formula  symmetry  system  method  remark  E(pair) − E(isolated defects) [eV]
AuSi7C8  #1  intermediate pair  DFT (r2SCAN)  -  0.017
TaTi7Ru6Cu2  #47  intermediate pair  PET-MAD-S 1.6 (machine-learned potential)  -  0.004
La6Pd9Au3Si2Sb10  #3  large pair separation  mBEEF  doubtful: it includes the strain energy of another functional's geometry  -0.220
Ca9Mg9Pd16Au2Si18  #1  intermediate pair  MACE-MPA-0 (machine-learned potential)  -  0.028
Ga7HgP4As4  #1  near configuration  GFN1-xTB (tight binding)  -  0.055
Rb2I2Cl11F  #1  near configuration  DFT (PBEsol)  doubtful: the cells may differ in a second way, such as a distortion that only some of them made, so their differences needn't come from the stated change  -0.045
Li12Cu3Se2Br13  P1  close pair  DFT (PBEsol)  doubtful: the reference from which the result counts may be unsound  0.956
Co25Pb2  #139  intermediate pair  EAM (force field)  -  -0.932
InGa5AlSb7  P1  middle pair  PET-OMAD-S (machine-learned potential)  -  -0.038
Ni5SbGe2S8  P1  close pair  SevenNet-0 (machine-learned potential)  doubtful: the cells may differ in a second way, such as a distortion that only some of them made, so their differences needn't come from the stated change  -1.038
Nb8ReN9  #8  intermediate pair  DFT (r2SCAN)  doubtful: the cell, or its vacuum, may be too small for this result  0.486
Ga2Al5GeSb8  #5  intermediate pair  hybrid DFT (HSE06)  doubtful: it includes the strain energy of another functional's geometry  -0.017